Simulation summary

ZrVSi4 (F222, orthorhombic); AM05; volume 14.3 Å³ per atom
InGaN2 (P-4m2, tetragonal); PBE; volume 13.8 Å³ per atom
InSb2Ga6Al3P12 (C2, monoclinic); r2SCAN; volume 21.8 Å³ per atom
Hf2ZrCN (R3m, rhombohedral); SevenNet-0 (machine-learned potential); volume 15.0 Å³ per atom
AgCuSn (I4/mmm); SevenNet-0 (machine-learned potential); volume 19.0 Å³ per atom
Pt2GeSi (Pmn21); PBEsol; volume 15.5 Å³ per atom
CdSiBi2 (I-42d, tetragonal); r2SCAN; volume 33.6 Å³ per atom
VSn2S3Se3 (Cm, monoclinic); PBE+D3(BJ); volume 22.1 Å³ per atom
SnSSe (Cm); PET-OMat-S+D3(BJ) (machine-learned potential); volume 24.3 Å³ per atom
CdHgS2 (R3m, rhombohedral); PBEsol; volume 25.1 Å³ per atom
Cd3HgSTe3 (R3m, rhombohedral); r2SCAN; volume 32.6 Å³ per atom
SnSiC2 (Imm2, orthorhombic); r2SCAN; volume 13.9 Å³ per atom